First-principles data

We ran PBEsol on I2MgO2Sr2 (C2/m) (+2% equibiaxial strain in (001)) and found that its volume is 24.6 Å³/atom.

When GdVO4 (I41/amd) (+1% uniaxial strain along [110]) is calculated with r2SCAN, the highest spin moment of any atom is 6.750 μ_B.

We ran PBEsol0 on ZrPt2Se6 (C2/m) (+2.4% biaxial strain in the (001) plane) and found that its theoretical direct band gap is 1.802 eV.

When PtSe2 (R-3m) is calculated with r2SCAN+D3(BJ), the elastic constant C33 is 38.35 GPa, the elastic constant C44 is 8.39 GPa and the Poisson's ratio (Voigt–Reuss–Hill average) is 0.284.

We ran HSE06 on Hf7Co6 (R-3m) and found that its volume is 16.0 Å³/atom.

We ran r2SCAN on D022 Al3Nb (I4/mmm) (-1% equibiaxial strain in (110)) and found that its volume is 15.5 Å³/atom.

When AuPd5Sn4 (Immm) is calculated with PBEsol, the DOS within ~0.2 eV of EF is 0.374 states/eV per atom.

When AlLiSe2 (I-42d) (uniaxial strain ε = -0.8% along [100]) is calculated with r2SCAN, the me* is 0.40 m₀.

When AlNi5 (P4/mmm) is calculated with PBEsol (remark: doubtful: the cell is unstable against strain in DFT), the elastic constant C11 is 180.8 GPa, the elastic constant C12 is 240.3 GPa, the elastic constant C13 is 182.4 GPa, the elastic constant C33 is 274.5 GPa and the elastic constant C44 is 141.3 GPa.

When AlLaOSi (P63mc) (7.5 GPa) is calculated with PBEsol, the theoretical band gap Eg is 0.45 eV.

We ran LDA on MoTi3 (Imma) (remark: doubtful: it includes the strain energy of another functional's geometry) and found that its structural energy difference relative to the Immm form is 62.90 meV/atom.

We ran SevenNet-l3i5 (machine-learned potential) on C6Ge2Si3Sn (P1) and found that its enthalpy of formation is 0.48 eV per atom.